Task: estimate the PBE result for CdNb₂Se₆ (#136).
Answer: ρ_calc 5.458 g/cc, average distance from each atom to its closest neighbor 2.547 Å, lattice parameter a 6.443 Å, lattice constant c 11.32 Å and mean Cd-site bond distance (CN = 6) 2.853 Å

Task: estimate the PBEsol result for Ag (R-3m).
Answer: ρ_calc 10.74 g/cc, average distance from each atom to its closest neighbor 2.863 Å, lattice parameter a 2.870 Å, lattice constant c 21.03 Å and shortest Ag nearest-neighbor distance 2.863 Å
Experimentally, Ag (Fm-3m) has a density of 10.5 g/cm³ (pure).